Computed values

According to SevenNet-l3i5 (machine-learned potential), AlInCr₂O₈ [P3̄m1] has a lowest Γ-point phonon frequency excluding acoustic modes (imaginary reported as negative) of -71.53 cm-1.
According to DFT (PBEsol), BaS [P63/mmc] has an elastic stiffness coefficient c33 of 101.7 GPa, an elastic stiffness coefficient c44 of 26.72 GPa, a VRH Poisson's ratio of 0.281, a polycrystalline longitudinal sound velocity of 4.105 km/s, a transverse sound velocity vt of the polycrystalline aggregate of 2.266 km/s and a Debye temperature derived from elastic moduli of 238.5 K.
At the DFT (PBEsol) level, Pb₃Sn₂O₇ [R3̄c] shows a crystallographic density Dx of 6.063 g cm⁻³, an average nearest-neighbor distance of 2.063 Å, an a of 12.19 Å, a unit cell dimension c of 37.19 Å and an average Sn-site bond length (4 nearest neighbors) of 1.985 Å.
According to MACE-MPA-0 (machine-learned potential), CsRb₃Gd₄O₈ [R3̄m] has a bulk elastic modulus of 74 GPa.
At the TM level, Co₄NiAg₃ [R3̄m] (remark: doubtful: it includes the strain energy of another functional's geometry) shows an enthalpy of formation of 0.4 eV/atom.
According to HSE06 hybrid DFT, Mg₂ScN [R3̄m] has a V/N of 18 A^3/atom.
According to r2SCAN meta-GGA, SrCuSF [P4/nmm] has an enthalpy of formation of -2.3 eV/atom.
According to SOGGA11, Co₃Si [Cmcm] has an electronic density of states near the Fermi level (within about 0.2 eV) of 0.809 states/eV per atom, a spin polarization near EF of -36.37 % and a maximum local spin moment of 1.575 Bohr magnetons.
According to HSE06 hybrid DFT, HfAu5 [Cmmm] has a calculated VBM–CBM gap of 0.0 eV.
According to WC, Mg₄SSe₂Te [Ama2] (remark: doubtful: it includes the strain energy of another functional's geometry) has an energy relative to the I4̄2m ordering of 12.86 meV atom⁻¹.
At the r2SCAN+D3(BJ) level, As₄Te₃S₃ [Cm] ((001) in-plane biaxial strain of -1.2%) shows a harmonic mean of the directional hole effective masses of 0.661 mₑ, an E_strained − E_unstrained of 1.702 meV atom⁻¹ and an average of the two in-plane principal stresses (tension taken as positive) of -0.883 GPa.
At the r2SCAN+D3(BJ) level, C₁₂H₁₄N₄O₆Hg [P1̄] shows an average electron effective mass of 1.66 mₑ.
At the HSE06 hybrid DFT level, Cs₂H₂Te [C2/c] (+2% biaxial strain in (010), no Poisson relaxation) shows a calculated VBM–CBM gap of 3.4 eV.
According to DFT (PBEsol), W₃Mo₂ [Fmmm] (-0.75% strain applied along the [001] axis) (remark: doubtful) has an E_strained − E_unstrained of 1.025 meV atom⁻¹.
At the DFT (PBEsol) level, La2Y4Li5Ag [I4/mmm] shows an enthalpy of formation of 0.1 eV/atom.
At the HSE06+D3 level, C₁₀H₄N₂S₂ [P1̄] ((010) in-plane biaxial strain of +1%) shows an a of 3.918 Å, a lattice parameter b of 7.438 Å, a unit cell dimension c of 8.225 Å, a crystallographic density Dx of 1.524 g cm⁻³, an average nearest-neighbor distance of 1.235 Å and a shortest N–X distance (X in the first shell) of 1.158 Å.